* NaBa₇Sr₁₆Fe₁₆N₃₂ [Pm, No. 6]: DFT-r2SCAN max. atomic moment 1.75 μB, magnetization 0.00 T, magnitude of the spin polarization at the Fermi level 5 %, magnetic energy difference ΔE = E_other − E_FM (lowest-energy other order) -321 meV per magnetic atom
* Ca9Ru2O9 [I4/mmm]: DFT-r2SCAN (remark: the magnetic order is undecided) max. atomic moment 0.77 μB, magnetization 0.08 T, magnitude of the spin polarization at the Fermi level 15 %, magnetic energy difference ΔE = E_other − E_FM (lowest-energy other order) 0.0 meV per magnetic atom
* Co₃Si [Cmcm, No. 63]: DFT-r2SCAN (remark: the magnetic order is undecided) max. atomic moment 1.94 μB, magnetization 0.95 T, magnitude of the spin polarization at the Fermi level 3 %
* MnTh₂N₃ [Immm, No. 71]: r2SCAN+rVV10 max. atomic moment 2.37 μB, magnetization 0.00 T, magnitude of the spin polarization at the Fermi level 0.00 %, magnetic energy difference ΔE = E_other − E_FM (lowest-energy other order) -82.4 meV per magnetic atom